| Crystal | Symmetry | Functional | Remark | Hole mass (harmonic mean over directions) [m_e] |
|---|---|---|---|---|
| Cu2AlGaO4 (copper aluminum gallium oxide) | #44 | DFT (r2SCAN) | doubtful | 2.157 |